Computed values

With DFT-r2SCAN, we obtain for NbSb6O12 [R-3] a theoretical band gap of 0.00 eV.
Calculations on Rb2HgSnSe4 [I-42m] with DFT-HSE06 yield a theoretical smallest direct gap of 2.448 eV and a directionally averaged hole effective mass (harmonic mean) of 0.774 m_e.